Crystal, Symmetry, Case, Theory, Cleavage energy [J/m2]
TiMoS4, No. 8, "2D sheet, 2 layers", BEEF-vdW, 0.25